Calculated properties

According to r2SCAN+D3(BJ)-ATM, ZnV4C2S (P-6m2) has a density of states within about 0.2 eV of the Fermi level of 0.660 states/eV per atom.
According to DFT-r2SCAN, V2NbC2 (R-3m) has a density of states within about 0.2 eV of the Fermi level of 0.497 states/eV per atom, a shear modulus (Hill average) of 136.6 GPa, a Young's modulus (Hill average) of 345.3 GPa, an elastic constant C11 of 481.6 GPa, an elastic constant C12 of 112.6 GPa and an elastic constant C13 of 142.6 GPa.
According to DFT-r2SCAN, the AuNi2PtSc4 (10-10) surface (R-3m) (6.6 Å film) has a density of states within about 0.2 eV of the Fermi level of 0.708 states/eV per atom.
At the optB86b-vdW level, the GaZnAg (110) surface (I4mm) (12.2 Å film) shows a density of states within about 0.2 eV of the Fermi level of 0.292 states/eV per atom.
At the DFT-r2SCAN level, the RuMgAs (10-10) surface (P-62m) (17.3 Å film) shows a density of states within about 0.2 eV of the Fermi level of 0.520 states/eV per atom.
At the DFT-r2SCAN level, the (100) surface of CoPdNi (C2/m) (5.3 Å film) shows a density of states within about 0.2 eV of the Fermi level of 0.889 states/eV per atom, a spin polarisation near the Fermi level of -70.38 % and a largest spin moment on one atom of 2.156 μB.
According to BEEF-vdW, Sn5As4P (I4/mmm) (remark: doubtful) has a density of states within about 0.2 eV of the Fermi level of 0.418 states/eV per atom.
At the r2SCAN+rVV10 level, the Al3NiCa3Si2 (10-10) surface (P-62m) (17.7 Å film) shows a density of states within about 0.2 eV of the Fermi level of 0.533 states/eV per atom.
According to SOGGA, the NiPt3Fe4 (110) surface (P4/mmm) (5.6 Å film) has a density of states within about 0.2 eV of the Fermi level of 0.996 states/eV per atom, a spin polarisation near the Fermi level of -56.57 % and a largest spin moment on one atom of 3.144 μB.
At the DFT-r2SCAN level, the Mo5Ti2 (0001) surface (R-3m) (6.4 Å film) shows a density of states within about 0.2 eV of the Fermi level of 1.588 states/eV per atom.
According to vdW-DF-cx, a thin (110)-oriented layer of Al2NiIr2Ru3 (about 8 Å thick (on the ordered crystal's own axes), with Ga for the outermost Al) has a density of states within about 0.2 eV of the Fermi level of 1.039 states/eV per atom.
According to DFT-PBEsol, a thin (001)-oriented layer of CoTi (about 8 Å thick, with Al for the outermost Co) has a density of states within about 0.2 eV of the Fermi level of 0.952 states/eV per atom.
According to DFT-HSE06, Y3Te2S2 (C2/m) has a density of states within about 0.2 eV of the Fermi level of 0.229 states/eV per atom.
At the DFT-r2SCAN level, a thin (001)-oriented layer of CuAg8 (about 11 Å thick ({311} on the underlying cubic axes), with Au for the outermost Ag) shows a density of states within about 0.2 eV of the Fermi level of 0.260 states/eV per atom.
At the DFT-HSE06 level, the Hf2PSe (11-20) surface (R3m) (5.4 Å film) shows a density of states within about 0.2 eV of the Fermi level of 0.290 states/eV per atom.
At the DFT-HSE06 level, the Zn2Pd3Pt2 (100) surface (C2/m) (4.4 Å film) shows a density of states within about 0.2 eV of the Fermi level of 0.501 states/eV per atom.
According to DFT-HSE06, the In6MgCa2 (10-10) surface (P-3m1) (11.1 Å film) (remark: doubtful) has a density of states within about 0.2 eV of the Fermi level of 0.322 states/eV per atom.
According to MS1, the Ni4YbAs2 (001) surface (P4_2/mnm) (9.2 Å film) has a density of states within about 0.2 eV of the Fermi level of 0.837 states/eV per atom.
According to N12, a thin (110)-oriented layer of PdPtZrSc (about 9 Å thick, with Ag for the outermost Pd) has a density of states within about 0.2 eV of the Fermi level of 0.986 states/eV per atom.
At the DFT-PBEsol level, the Ga5Sc4Ca (110) surface (P4/mmm) (7.1 Å film) (remark: doubtful) shows a density of states within about 0.2 eV of the Fermi level of 0.849 states/eV per atom.
At the DFT-r2SCAN level, the (11-20) surface of BaHfAu2Ga2 (P-6m2) (6.7 Å film) shows a density of states within about 0.2 eV of the Fermi level of 0.477 states/eV per atom.
At the optPBE-vdW level, YNiSn (P-62m) shows a density of states within about 0.2 eV of the Fermi level of 0.396 states/eV per atom.
At the DFT-PBEsol level, the Mo2W2V7 (100) surface (C2/m) (5.4 Å film) shows a density of states within about 0.2 eV of the Fermi level of 1.482 states/eV per atom.
According to HSEsol, the (101) surface of Zr4CuGa (P4/mcc) (6.1 Å film) has a density of states within about 0.2 eV of the Fermi level of 0.831 states/eV per atom.